Simulation summary

Task: estimate the PBEsol result for Mn substituting for V (site 1 of 3) in V6MoRu (P4/mmm) (1 in 24).
Answer: density of electronic states g(E) within roughly 0.4 eV on either side of the Fermi level 0.888 states/eV per atom

Task: estimate the HLE17 result for Y6Rh4Zn3Au3 (#38).
Answer: density of electronic states g(E) within roughly 0.4 eV on either side of the Fermi level 0.640 states/eV per atom

Q: What does r2SCAN give for a neutral missing Ta atom (VTa) (12-fold site) in Ta7Ir (#200) (32-atom cell)?
A: The density of electronic states g(E) within roughly 0.4 eV on either side of the Fermi level is 0.781 states/eV per atom.

Q: What does PBEsol give for a neutral missing Ga atom (VGa) (site 2 of 2) in Ba5Ga2Sb (#69) (32-atom cell)?
A: The density of electronic states g(E) within roughly 0.4 eV on either side of the Fermi level is 0.943 states/eV per atom.